{"compound": "monoclinic ZrO2", "space_group": "P2_1/c", "system": "C_O–La_Zr center", "method": "hybrid DFT (HSE06)", "remark": "the host may rearrange around C_O–La_Zr(+5); C_O–La_Zr(+5) may not be converged; C_O(+6) may not be converged; the host may rearrange around La_Zr(+2)", "binding energy (positive if they attract) (Fermi level at the host's own trapped hole's level) [eV]": 0.79}
{"compound": "diamond (C)", "system": "Si_C–Si_C center", "method": "hybrid DFT (HSE06)", "binding energy (positive if they attract) (Si_C(0) + Si_C(0) + h⁺ → Si_C–Si_C(+1)) [eV]": -2.60, "binding energy (positive if they attract) (Si_C(0) + Si_C(0) → Si_C–Si_C(0)) [eV]": -2.95, "binding energy (positive if they attract) (Si_C(0) + Si_C(0) + 2 e⁻ → Si_C–Si_C(-2)) [eV]": -2.63}
{"compound": "polar orthorhombic HfO2", "space_group": "Pca2_1", "system": "Si_Hf–Vac_O center", "method": "PBE0", "binding energy (positive if they attract) (Si_Hf(0) + v_O(+2) → Si_Hf–v_O(+2)) [eV]": 1.41, "binding energy (positive if they attract) (Si_Hf(0) + v_O(+1) → Si_Hf–v_O(+1)) [eV]": 1.06, "binding energy (positive if they attract) (Si_Hf(0) + v_O(0) → Si_Hf–v_O(0)) [eV]": 0.64, "binding energy (positive if they attract) (Si_Hf(-1) + v_O(0) → Si_Hf–v_O(-1)) [eV]": 0.87, "binding energy (positive if they attract) (Si_Hf(-2) + v_O(0) → Si_Hf–v_O(-2)) [eV]": 0.93, "binding energy (positive if they attract) (Si_Hf(-2) + v_O(-1) → Si_Hf–v_O(-3)) [eV]": 1.05}
{"compound": "wurtzite AlN", "space_group": "P6_3mc", "system": "B_Al–H_i center", "method": "DFT (r2SCAN)", "binding energy (positive if they attract) (B_Al(0) + H_i(+1) → B_Al–H_i(+1)) [eV]": 1.56, "binding energy (positive if they attract) (B_Al(0) + H_i(-1) → B_Al–H_i(-1)) [eV]": 0.13}
{"compound": "hexagonal GaN", "system": "Ca_Ga–F_i center", "method": "hybrid DFT (HSE06)", "remark": "Ca_Ga–F_i can rearrange into a lower defect; F_i can rearrange into a lower defect", "binding energy (positive if they attract) (Ca_Ga(-1) + F_i(0) → Ca_Ga–F_i(-1)) [eV]": 0.90, "binding energy (positive if they attract) (Ca_Ga(-1) + F_i(-1) → Ca_Ga–F_i(-2)) [eV]": 0.26}
{"compound": "β-Si3N4", "space_group": "P6_3/m", "system": "C_Si–P_Si center", "method": "hybrid DFT (HSE06)", "remark": "C_Si–P_Si(-5) can rearrange into a lower defect; C_Si–P_Si(-5) has rearranged away from the named sites; the host may rearrange around C_Si–P_Si(-5); C_Si–P_Si(-5) may not be converged; some electrons of C_Si–P_Si(-5) may be the host's own; C_Si(-4) can rearrange into a lower defect; some electrons of C_Si(-4) may be the host's own; C_Si(-4) may not be converged; some electrons of P_Si(-3) may be the host's own", "binding energy (positive if they attract) (Fermi level at the conduction band's bottom) [eV]": -0.51}
{"compound": "bixbyite In2O3", "system": "Zn_In–Zr_In center", "method": "PBE0", "binding energy (positive if they attract) (Zn_In(0) + Zr_In(+1) → Zn_In–Zr_In(+1)) [eV]": 0.19, "binding energy (positive if they attract) (Zn_In(-1) + Zr_In(+1) → Zn_In–Zr_In(0)) [eV]": 0.48}
{"compound": "rock-salt MgO", "system": "B_Mg–F_O center", "method": "PBE0", "remark": "B_Mg–F_O can rearrange into a lower defect; some electrons of B_Mg(-2) may be the host's own", "binding energy (positive if they attract) (B_Mg(-2) + F_O(+1) → B_Mg–F_O(-1)) [eV]": 1.88}